Calculated properties

rev-vdW-DF2 predicts that Mo(110) with adsorbed CHCCHCHCHO has a shortest adsorbate-to-substrate C–Mo bond distance of 2.16 Å, a shortest adsorbate-to-substrate H–Mo bond distance of 2.06 Å, a shortest adsorbate-to-substrate O–Mo bond distance of 2.13 Å, a longest carbon-carbon bond length in the adsorbate of 1.45 Å, a C–H bond length in the adsorbate of 1.16 Å and a C–O bond length in the adsorbate of 1.40 Å.